Computed values

Compound	Symmetry	System	Method	Remark	Result
bare a-InGaZnO4 surface	-	surface In atom (bonded to 4 O, and to Cl of the adsorbate; 1.1 Å below the adsorbate-free surface's top heavy atom) beside intact adsorbed ZnCl2, areal coverage of 0.86 per square nanometer	r²SCAN on r²SCAN+rVV10 geometries	one small patch, and a learned potential made the glass	net Bader charge of the indium atom in the ground state 1.83 e; Bader charge on core-ionised In, counting the hole's positive charge 2.25 e
bixbyite In2O3	Ia-3	Se on O's site, charge +2, atom: In with 4 O at 2.06 to 2.14 Å and 1 Se at 2.45 Å, 2.4 Å from the defect	r2SCAN meta-GGA	-	net Bader charge on In in the ground state 1.75 e; Bader charge difference Δq of In (defective minus pristine crystal) -0.18 e